At the DFT (r2SCAN) level, Ti$_{9}$O$_{2}$N$_{4}$ (P$\bar{3}$c1) shows a mean Bader atomic volume of titanium of 11.3 Å3, a mean Bader atomic volume of oxygen of 9.9 Å3 and a mean Bader atomic volume of nitrogen of 11.3 Å3. At the DFT (r2SCAN) level, Al$_{2}$Cu$_{6}$Mg (C2/c) shows a mean Bader atomic volume of magnesium of 5.4 Å3, a mean Bader atomic volume of copper of 15.8 Å3 and a mean Bader atomic volume of aluminum of 7.7 Å3. At the r2SCAN+rVV10 level, Sr2CuHfSe5 (Cmc21) shows a mean Bader atomic volume of strontium of 18.6 Å3, a mean Bader atomic volume of copper of 13.9 Å3, a mean Bader atomic volume of hafnium of 13.4 Å3 and a mean Bader atomic volume of selenium of 31.3 Å3. According to r2SCAN+rVV10, Bi$_{3}$Ca$_{6}$P (C2/m) has a mean Bader atomic volume of calcium of 17.1 Å3, a mean Bader atomic volume of bismuth of 66.5 Å3 and a mean Bader atomic volume of phosphorus of 44.7 Å3. According to DFT (r2SCAN), NiMgP (P4/nmm) has a mean Bader atomic volume of magnesium of 5.7 Å3, a mean Bader atomic volume of nickel of 12.1 Å3 and a mean Bader atomic volume of phosphorus of 24.1 Å3. At the DFT (r2SCAN) level, Sn$_{2}$IrNiMg$_{2}$Li$_{2}$ (P$\bar{4}$m2) shows a mean Bader atomic volume of lithium of 3.4 Å3, a mean Bader atomic volume of magnesium of 6.1 Å3, a mean Bader atomic volume of nickel of 21.9 Å3, a mean Bader atomic volume of iridium of 31.9 Å3 and a mean Bader atomic volume of tin of 26.9 Å3. According to r2SCAN+U, Cu$_{3}$CaO$_{4}$ (Cmmm) has a mean Bader atomic volume of calcium of 11.5 Å3, a mean Bader atomic volume of copper of 11.4 Å3 and a mean Bader atomic volume of oxygen of 12.6 Å3. According to DFT (r2SCAN), CaZrB$_{2}$O$_{6}$ (R$\bar{3}$) has a mean Bader atomic volume of calcium of 12.0 Å3, a mean Bader atomic volume of zirconium of 10.0 Å3, a mean Bader atomic volume of boron of 1.6 Å3 and a mean Bader atomic volume of oxygen of 14.7 Å3.